Y₂Sc (No. 139) by r2SCAN meta-GGA -> average Bader volume per Y atom 28.4 Å3, average Bader volume per Sc atom 34.0 Å3
Sr2Au2Al3 (C2/m) by r2SCAN meta-GGA -> average Bader volume per Sr atom 20.6 Å3, average Bader volume per Au atom 35.9 Å3, average Bader volume per Al atom 16.8 Å3
Hf2Ru5GaSi2 (P4/mbm) by r2SCAN meta-GGA -> average Bader volume per Hf atom 13.0 Å3, average Bader volume per Ru atom 18.2 Å3, average Bader volume per Ga atom 12.5 Å3, average Bader volume per Si atom 9.3 Å3
LaAu4Al8Si (P4mm) by r2SCAN meta-GGA -> average Bader volume per La atom 21.9 Å3, average Bader volume per Au atom 37.0 Å3, average Bader volume per Al atom 8.2 Å3, average Bader volume per Si atom 26.8 Å3
C₁₅H₁₂N₄O₄ (No. 2) by r2SCAN+rVV10 -> average Bader volume per C atom 8.8 Å3, average Bader volume per H atom 4.9 Å3, average Bader volume per O atom 18.1 Å3, average Bader volume per N atom 13.5 Å3
V₃Mo₂Fe (No. 123) by r2SCAN meta-GGA -> average Bader volume per V atom 10.8 Å3, average Bader volume per Mo atom 17.7 Å3, average Bader volume per Fe atom 15.2 Å3
Sr₂Pd₄Sn₃Si (No. 115) by r2SCAN meta-GGA -> average Bader volume per Sr atom 19.2 Å3, average Bader volume per Pd atom 23.4 Å3, average Bader volume per Sn atom 23.4 Å3, average Bader volume per Si atom 20.0 Å3
LiAcPt₂Ge₂ (No. 164) by r2SCAN meta-GGA -> average Bader volume per Li atom 3.3 Å3, average Bader volume per Ac atom 25.1 Å3, average Bader volume per Pt atom 26.7 Å3, average Bader volume per Ge atom 18.4 Å3
Ni₉Ge₄B₂ (No. 121) by r2SCAN meta-GGA -> average Bader volume per Ni atom 10.5 Å3, average Bader volume per Ge atom 13.6 Å3, average Bader volume per B atom 7.0 Å3
MgMnF₄ (No. 14) by r2SCAN+U -> average Bader volume per Mg atom 4.5 Å3, average Bader volume per Mn atom 10.1 Å3, average Bader volume per F atom 14.3 Å3
Ti₂RuZn (No. 123) by r2SCAN meta-GGA -> average Bader volume per Ti atom 10.2 Å3, average Bader volume per Ru atom 22.2 Å3, average Bader volume per Zn atom 16.6 Å3
LaNi2Ge3 (I4/mmm) by r2SCAN meta-GGA -> average Bader volume per La atom 20.4 Å3, average Bader volume per Ni atom 14.3 Å3, average Bader volume per Ge atom 18.8 Å3
ZnCoF₄ (No. 14) by r2SCAN+U -> average Bader volume per Zn atom 8.6 Å3, average Bader volume per Co atom 9.3 Å3, average Bader volume per F atom 13.0 Å3
La₄TeSeS₂ (No. 10) by r2SCAN+rVV10 -> average Bader volume per La atom 23.5 Å3, average Bader volume per Te atom 40.1 Å3, average Bader volume per Se atom 33.9 Å3, average Bader volume per S atom 28.2 Å3
Ca₃Mn₂Si₃O₁₂ (No. 88) by r2SCAN+U -> average Bader volume per Ca atom 11.1 Å3, average Bader volume per Mn atom 7.8 Å3, average Bader volume per Si atom 2.9 Å3, average Bader volume per O atom 13.5 Å3
La₃Ru₂Ge₇ (No. 65) by r2SCAN meta-GGA -> average Bader volume per La atom 21.7 Å3, average Bader volume per Ru atom 20.1 Å3, average Bader volume per Ge atom 21.4 Å3
Ac₂VN₃ (No. 15) by r2SCAN meta-GGA -> average Bader volume per Ac atom 22.9 Å3, average Bader volume per V atom 9.2 Å3, average Bader volume per N atom 15.1 Å3
Zn₂Sc₂O₅ (No. 160) by r2SCAN meta-GGA -> average Bader volume per Zn atom 10.7 Å3, average Bader volume per Sc atom 8.8 Å3, average Bader volume per O atom 14.2 Å3
Sc2Pd4CuSn (R-3m) by r2SCAN meta-GGA -> average Bader volume per Sc atom 10.1 Å3, average Bader volume per Pd atom 19.6 Å3, average Bader volume per Cu atom 13.6 Å3, average Bader volume per Sn atom 18.8 Å3
CaIrO3-type NaCoF₃ by r2SCAN+U -> average Bader volume per Na atom 7.8 Å3, average Bader volume per Co atom 9.1 Å3, average Bader volume per F atom 13.3 Å3
Hf₃IrCu₂ (No. 164) by r2SCAN meta-GGA -> average Bader volume per Hf atom 14.1 Å3, average Bader volume per Ir atom 26.2 Å3, average Bader volume per Cu atom 16.7 Å3
Zr₃Mn₂Al (No. 123) by r2SCAN meta-GGA -> average Bader volume per Zr atom 17.9 Å3, average Bader volume per Mn atom 19.6 Å3, average Bader volume per Al atom 21.2 Å3
RbZnUTe3 (P21/m) by r2SCAN+rVV10 -> average Bader volume per Rb atom 29.2 Å3, average Bader volume per Zn atom 16.3 Å3, average Bader volume per U atom 24.1 Å3, average Bader volume per Te atom 47.2 Å3
Nb₄Sn₂CN (No. 164) by r2SCAN meta-GGA -> average Bader volume per Nb atom 14.0 Å3, average Bader volume per Sn atom 24.2 Å3, average Bader volume per C atom 11.7 Å3, average Bader volume per N atom 10.3 Å3